| Compound | System | Functional | Remark | Energy of the uncleaved crystal above the bulk monoclinic phase (space group P21/c) [meV per cation] |
|---|---|---|---|---|
| isolated slab with 6 metal-atom layers built from bulk P42/nmc Hf0.5Zr0.5O2 in the (110) orientation | indexed on a 3.6 × 3.6 × 5.2 Å cell, Hf and Zr in alternate planes, 1×2 cell, bare, held to its symmetry | PBEsol on r2SCAN+rVV10 geometries | not checked against measurements | 106.6 |
| a free-standing (111) film of 5 cation layers cut from polar orthorhombic (Pca21) HfO2 | polar axis c, with 1 H2O taken up on each face per 45 Å² cell | r2SCAN on r2SCAN+rVV10 geometries | not checked against measurements | 61.7 |
| a free-standing (110) film of 3 cation layers cut from tetragonal (P42/nmc) ZrO2 | indexed on a 3.6 × 3.6 × 5.2 Å cell, bare | PBEsol on r2SCAN+rVV10 geometries | not checked against measurements | 78.7 |